compound; system; method; remark; ¹⁷O quadrupolar coupling constant C_Q [MHz]
amorphous phase of InGaZnO4 (270 K/ps quench); O atom (bonded to 3 Ga at 1.86 to 1.93 Å), quenched, defect-free, sample ID 5; LAK on r2SCAN geometries; "such values missed their lab check; a learned potential made the glass"; 6.12